Calculated properties

Q: What does GFN1-xTB (tight binding) give for B₂NP (space group No. 187) (remark: doubtful: it relaxed to a cell whose proportions differ from the given one's by over 8%)?
A: The arithmetic mean of the Voigt and Reuss shear moduli is 17.54 GPa, the Hill-averaged Young's modulus is 49.89 GPa, the C11 is 401.4 GPa, the C12 is 393.5 GPa, the C13 is 12.06 GPa and the C33 is 30.54 GPa.

Q: What does LDA (VWN) give for PbHf (space group No. 221)?
A: The density of states within about 0.2 eV of the Fermi energy is 1.253 states/eV per atom and the average Fermi velocity is 3.412 10⁵ m/s.

Task: estimate the PBE+U result for a 2D slab of zirconium molybdate (uniaxial strain of +3.2% in the sheet plane, transverse to the shortest primitive vector, no Poisson relaxation).
Answer: E_vac − E_CBM 5.3 eV

Task: estimate the PBE0@PBE result for tricalcium tungstate (space group No. 148) (at p = 8 GPa).
Answer: calculated minimum direct band gap 6.045 eV

Task: estimate the DFT-PBE result for α-silicon nitride ((0001) biaxial strain, ε = -1%).
Answer: E_strain 3.184 meV/atom and average in-plane stress (σxx + σyy)/2 (tensile > 0) -4.758 GPa

Q: What does DFT-PBEsol give for TiSiC₂ (space group No. 156)?
A: The low-frequency dielectric constant is 20.

Task: estimate the DFT-PBE result for cubic perovskite strontium hafnate.
Answer: crystal density 7.361 g/cm^3, mean NN distance 2.240 Å, length of lattice vector a 4.138 Å and avg. NN distance at the Hf site (6 neighbors) 2.069 Å
Experiment gives it a = 4.08 Å (E2_1 (perovskite type), listed as cubic, diffraction). Experiment gives SrHfO3 (orthorhombic perovskite, Pnma) a density of 7.6 g/cm³.

Task: estimate the SevenNet-l3i5 (machine-learned potential) result for Zr₂Hf₃N₅ (space group No. 71).
Answer: arithmetic mean of the Voigt and Reuss shear moduli 121.2 GPa, Hill-averaged Young's modulus 314.0 GPa, Voigt-Reuss-Hill Poisson ratio ν_VRH 0.295, longitudinal wave velocity of the polycrystalline aggregate 6.160 km s⁻¹, polycrystalline shear wave velocity 3.319 km s⁻¹ and θD from the mean sound velocity 483.3 K